Calculated properties

crystal, symmetry, system, theory, remark, result
MgPtSi, Pnma, -, "r2SCAN, for the best-conducting or the mean polarisation", above a zero of ε1 at 3.73 eV that is too damped to count, lowest plasmon energy for the electric field along the most conductive direction or averaged over directions 19.24 eV
Cs2PtHgCd, Immm, -, DFT-r2SCAN, -, magnetic moment 0.00 Bohr magnetons per atom
NbSeS, "P63mc, hexagonal", -, r2SCAN+rVV10, the magnetic order is undecided, magnetic moment 0.28 Bohr magnetons per atom
CaMgIn6, "P4/mmm, tetragonal", -, DFT-r2SCAN, -, width of the hyperbolic energy window 0.00 eV; C* (CIE L*C*h) 3; L* colour parameter 94; a* (CIE 1976 L*a*b*) -1; b* 3; smallest principal plasma frequency ħω_p 7.50 eV
HfBeB, "P63/mmc, hexagonal", -, r2SCAN+rVV10, -, magnetic moment 0.00 Bohr magnetons per atom
Cs3Lu3Hf2S10, "Cm, monoclinic", -, r2SCAN+rVV10, without LO-TO splitting, top zone-centre optical mode 326 1/cm
RbRh2P2, P4/nmm, -, r2SCAN+rVV10, -, magnetic moment 0.00 Bohr magnetons per atom
BaNdGaO4, "P212121, orthorhombic", -, DFT-r2SCAN, -, "maximum electromechanical coupling coefficient k_t² 0.0 %; highest longitudinal piezoelectric charge constant 0.6 pC/N; largest e33 over all crystal orientations 0.04 C/m²; highest e31,f of a substrate-clamped film 0.11 C/m²; g33,max 3.6 mV m/N; highest thin-film figure of merit for energy harvesting (e31,f²/ε) 0.1 GPa"
TiNb2, P-3m1, no spin, DFT-r2SCAN, -, crystallographic density Dx 7.32 g cm⁻³; E_coh 5.81 eV per atom; electronic density of states at the Fermi level N(EF) 1.506 per eV per atom
TaO2I, Imm2, -, "r2SCAN, of the electrons alone, at long wavelengths", -, birefringence 0.282; refractive index 2.445
CaSn2As2, R-3m, -, HSE06 with spin-orbit coupling, -, "E_inv (HSE06, negative for inverted bands) -0.14 eV; Eg (HSE06+SOC) 0.00 eV; topologically nontrivial band gap calculated with HSE06 0.00 eV"
OsCu2Be3, "P4/mmm, tetragonal", -, DFT-r2SCAN, -, magnetic moment 0.00 Bohr magnetons per atom